First-principles data

- ScPt<sub>2</sub>Ga (space group #139): r²SCAN reflectance (450 nm) 54 %, reflectance (550 nm) 60 %, reflectance (633 nm) 60 %, reflectance (650 nm) 60 %
- Ru<sub>2</sub>Pt<sub>3</sub> (space group #166): r²SCAN elastic constant (C11) 527 GPa, elastic constant (C12) 209 GPa, elastic constant (C13) 174 GPa, elastic constant (C33) 446 GPa, elastic constant (C44) 61.1 GPa, elastic constant (C14) -14.8 GPa
- NiCu<sub>14</sub>Sn (space group #38): r²SCAN nearest neighbours (Cu–Cu) 2.49 Å, nearest neighbours (Ni–Sn) 2.55 Å
- ScPdZn<sub>11</sub> (space group #12): r²SCAN states at the Fermi level 0.36 per eV per atom
- La<sub>6</sub>AuZn<sub>2</sub> (space group #69): r²SCAN mean Bader basin volume (La) 30.8 Å³, mean Bader basin volume (Au) 34.2 Å³, mean Bader basin volume (Zn) 29.1 Å³
- Ti<sub>3</sub>N<sub>2</sub>S (space group #194): r²SCAN quadrupole coupling size (S) 6.33 MHz, highest NQR line (S) 3.17 MHz
- Y<sub>3</sub>Zn<sub>9</sub>Sn<sub>2</sub> (space group #71): r²SCAN colour CIELAB (L*) 79, colour CIELAB (a*) 2, colour CIELAB (b*) 0.00, colour CIELAB (C*) 2
- Sr<sub>2</sub>GeSe<sub>2</sub>S<sub>2</sub> (space group #40): r²SCAN+rVV10 shear modulus 22.1 GPa, Young's modulus 55.9 GPa, Poisson ratio 0.26, density 4.18 g/cm³, hydrostatic bulk modulus 38.8 GPa, universal anisotropy index 0.11
- CaY<sub>5</sub>In<sub>6</sub> (space group #71): r²SCAN volume 27 Å³/atom
- K<sub>3</sub>PO<sub>3</sub>S (space group #161): r²SCAN electron density of states mass 0.46 m_e, effective density of conduction states at 300 K 7.9e+18 per cm³, distance to the next conduction band 1.05 eV, hole mass 26 m_e, hole density of states mass 22 m_e, effective density of valence states at 300 K 2.7e+21 per cm³
- Ti3InN (space group C2/m): r²SCAN states at the Fermi level 0.60 per eV per atom
- C<sub>8</sub>H<sub>5</sub>NO<sub>2</sub> (space group #2): r²SCAN+rVV10 elastic constant (C24) -3.0 GPa, elastic constant (C25) -6.2 GPa, elastic constant (C26) 3.2 GPa, elastic constant (C34) -9.7 GPa, elastic constant (C35) -8.7 GPa, elastic constant (C36) 4.3 GPa